Simulation summary

Ag_Sc in Al3Sc(111) (Al/Sc-terminated, site depth 4.9 Å) was studied in BEEF-vdW on rescaled rev-vdW-DF2 geometries (remark: the same calculation in rev-vdW-DF2 missed its lab check on pure metals), where its Ag-for-Sc substitution energy vs. solid silver and scandium equals 2.74 eV.
Mo substituting for one Co atom at a depth of 0.9 Å in Co/Si-terminated CoSi(100) was studied in BEEF-vdW on rescaled rev-vdW-DF2 geometries (remark: the same calculation in rev-vdW-DF2 missed its lab check on pure metals; the clean slab may be magnetic), where its substitution energy of Mo for Co relative to solid Mo and ferromagnetic bulk Co equals 1.01 eV.
Within BEEF-vdW on rescaled rev-vdW-DF2 geometries, substitutional F on one Al site 4.7 Å below the Al-terminated θ-CuAl2(001) surface (fluorine relaxes away from the ideal site) (remark: the same calculation in rev-vdW-DF2 missed its lab check on pure metals) is found to have a F_Al defect formation energy with chemical potentials fixed by gas-phase HF minus ½ H2 for F and the elemental solid for Al of 0.32 eV.
Within r2SCAN+rVV10 on rescaled rev-vdW-DF2 geometries, Hf in place of one Si atom 0.5 Å below the Si-terminated tetragonal WSi2(112) surface (remark: the same calculation in rev-vdW-DF2 missed its lab check on pure metals) is found to have a Hf-for-Si substitution energy vs. solid hafnium and silicon of -0.05 eV and an impurity segregation energy, E(this site) − E(same site type 4.4 Å deep) of -1.33 eV.
In-doped Cu(100) (one substitutional dopant, site 5.4 Å below the surface) was studied in rev-vdW-DF2 (remark: this method missed its lab check on pure metals), where its ΔE for host + InH3(g) → host with In in place of one Cu + 3/2 H2(g) + Cu(s) equals -1.75 eV.
Within rev-vdW-DF2, Mo/Si-terminated tetragonal MoSi2(110) with one Si atom 4.5 Å below the surface replaced by Br (remark: this method missed its lab check on pure metals) is found to have a Br_Si defect formation energy with chemical potentials fixed by gas-phase HBr minus ½ H2 for Br and the elemental solid for Si of 3.83 eV.
Within r2SCAN+rVV10 on rescaled rev-vdW-DF2 geometries, Cu in place of one Al atom in the top plane of the Al/Rh-terminated RhAl(110) surface (remark: the same calculation in rev-vdW-DF2 missed its lab check on pure metals) is found to have a Cu-for-Al substitution energy vs. solid copper and aluminum of 2.06 eV and an impurity segregation energy, E(this site) − E(same site type 4.3 Å deep) of 0.09 eV.
Cu in place of one Ru atom 4.2 Å below the Ru/Si-terminated CsCl-type RuSi(110) surface was studied in r2SCAN+rVV10 on rescaled rev-vdW-DF2 geometries (remark: the same calculation in rev-vdW-DF2 missed its lab check on pure metals), where its Cu-for-Ru substitution energy vs. solid copper and ruthenium equals 2.49 eV.
one silver atom incorporated on the tantalum sublattice of TaSi2 at 0.8 Å below the silicon-terminated (10-12) face was studied in r2SCAN+rVV10 on rescaled rev-vdW-DF2 geometries (remark: the same calculation in rev-vdW-DF2 missed its lab check on pure metals), where its Ag-for-Ta substitution energy vs. solid silver and tantalum equals 2.09 eV and its impurity segregation energy, E(this site) − E(same site type 4.2 Å deep) equals -1.98 eV.
Ta in place of one Si atom 3.1 Å below the Si-terminated C54-TiSi2(111) surface (axes a < b < c) was studied in rev-vdW-DF2 (remark: this method missed its lab check on pure metals; the clean surface is partly reconstructed), where its Ta-for-Si substitution energy vs. solid tantalum and silicon equals 0.99 eV and its impurity segregation energy, E(this site) − E(same site type 4.4 Å deep) equals -0.54 eV.
Within rev-vdW-DF2, Br in place of one Rh atom 3.7 Å below the Rh(100) surface (remark: this method missed its lab check on pure metals) is found to have a Br_Rh defect formation energy with chemical potentials fixed by gas-phase HBr minus ½ H2 for Br and the elemental solid for Rh of 3.01 eV.
C in place of one Ru atom 2.3 Å below the Ru(10-11) surface (C relaxes off the site) was studied in r2SCAN+rVV10 on rescaled rev-vdW-DF2 geometries (remark: the same calculation in rev-vdW-DF2 missed its lab check on pure metals; metastable, as a structure with a displaced host atom lies lower), where its ΔE_sub for C replacing Ru, with μ(C) = E(CH4, gas) − 2 E(H2, gas) and μ(Ru) = E(solid Ru) per atom equals 4.49 eV and its impurity segregation energy, E(this site) − E(same site type 4.4 Å deep) equals -0.30 eV.
Within r2SCAN+rVV10 on rescaled rev-vdW-DF2 geometries, Zn_Al in RuAl(100) (Al-terminated, top-plane site) (remark: the same calculation in rev-vdW-DF2 missed its lab check on pure metals) is found to have a Zn-for-Al substitution energy vs. solid zinc and aluminum of 0.82 eV and an impurity segregation energy, E(this site) − E(same site type 5.8 Å deep) of -1.00 eV.
Within BEEF-vdW on rescaled rev-vdW-DF2 geometries, Ag_Si in PtSi(011) (Si termination, depth 5.1 Å) (b < a < c setting) (remark: the same calculation in rev-vdW-DF2 missed its lab check on pure metals) is found to have an Ag-for-Si substitution energy vs. solid silver and silicon of 1.17 eV.
Within BEEF-vdW on rescaled rev-vdW-DF2 geometries, Al_Si in NiSi(010) (Ni/Si-terminated, site depth 1.6 Å) (b < a < c setting) (remark: the same calculation in rev-vdW-DF2 missed its lab check on pure metals) is found to have an Al-for-Si substitution energy vs. solid aluminum and silicon of -0.02 eV and an impurity segregation energy, E(this site) − E(same site type 5.0 Å deep) of 0.03 eV.
Within rev-vdW-DF2, P in place of one Si atom 5.1 Å below the Si/Ti-terminated Ti5Si3(0001) surface (remark: this method missed its lab check on pure metals) is found to have a ΔE for host + PH3(g) → host with P in place of one Si + 3/2 H2(g) + Si(s) of -1.35 eV.
Within r2SCAN+rVV10 on rescaled rev-vdW-DF2 geometries, one aluminum atom incorporated on the niobium sublattice of NbSi2 at 0.7 Å below the silicon-terminated (10-12) face (remark: the same calculation in rev-vdW-DF2 missed its lab check on pure metals) is found to have an Al-for-Nb substitution energy vs. solid aluminum and niobium of 1.54 eV and an impurity segregation energy, E(this site) − E(same site type 4.1 Å deep) of -1.76 eV.
Within r2SCAN+rVV10 on rescaled rev-vdW-DF2 geometries, Zn in place of one Mo atom 5.2 Å below the Mo(111) surface (remark: the same calculation in rev-vdW-DF2 missed its lab check on pure metals) is found to have a Zn-for-Mo substitution energy vs. solid zinc and molybdenum of 0.96 eV.
Within RPBE on rescaled rev-vdW-DF2 geometries, Cl-doped Ir(111) (one substitutional dopant, site 2.2 Å below the surface) (remark: the same calculation in rev-vdW-DF2 missed its lab check on pure metals) is found to have a Cl_Ir defect formation energy with chemical potentials fixed by gas-phase HCl minus ½ H2 for Cl and the elemental solid for Ir of 5.06 eV and an impurity segregation energy, E(this site) − E(same site type 4.4 Å deep) of -0.38 eV.
N_Al in NiAl(100) (Al termination, depth 5.7 Å) (nitrogen relaxes away from the ideal site) was studied in BEEF-vdW on rescaled rev-vdW-DF2 geometries (remark: the same calculation in rev-vdW-DF2 missed its lab check on pure metals; the clean slab may be magnetic; run without spin, though it may be magnetic), where its ΔE for host + NH3(g) → host with N in place of one Al + 3/2 H2(g) + Al(s) equals 4.45 eV.
one indium atom incorporated on the molybdenum sublattice of Mo3Si at 0.6 Å below the silicon-terminated (110) face was studied in r2SCAN+rVV10 on rescaled rev-vdW-DF2 geometries (remark: the same calculation in rev-vdW-DF2 missed its lab check on pure metals), where its ΔE for host + InH3(g) → host with In in place of one Mo + 3/2 H2(g) + Mo(s) equals -1.28 eV and its impurity segregation energy, E(this site) − E(same site type 4.1 Å deep) equals -2.11 eV.
Cl in place of one Co atom 3.8 Å below the Si-terminated CoSi2(111) surface was studied in RPBE on rescaled rev-vdW-DF2 geometries (remark: the same calculation in rev-vdW-DF2 missed its lab check on pure metals; the thin clean slab is slightly more stable with its upper planes slid), where its ΔE_sub for μ(Cl) = E(HCl gas) − ½ E(H2 gas) and μ(Co) = E(FM solid Co) equals 4.21 eV.
Within BEEF-vdW on rescaled rev-vdW-DF2 geometries, one antimony atom incorporated on the tantalum sublattice of Al3Ta at 1.3 Å below the aluminum-terminated (110) face (antimony relaxes away from the ideal site) (remark: the same calculation in rev-vdW-DF2 missed its lab check on pure metals) is found to have a ΔE for host + SbH3(g) → host with Sb in place of one Ta + 3/2 H2(g) + Ta(s) of 0.55 eV and an impurity segregation energy, E(this site) − E(same site type 4.0 Å deep) of -1.21 eV.
the δ-Ni2Si(100) slab in which one Si atom 0.6 Å below the Ni-terminated surface is replaced by S (lattice parameters b < a < c, S moves off the lattice site on relaxation) was studied in BEEF-vdW on rescaled rev-vdW-DF2 geometries (remark: the same calculation in rev-vdW-DF2 missed its lab check on pure metals; the clean slab may be magnetic), where its E_f(S_Si) referenced to H2S(g) − H2(g) and solid Si equals -0.45 eV.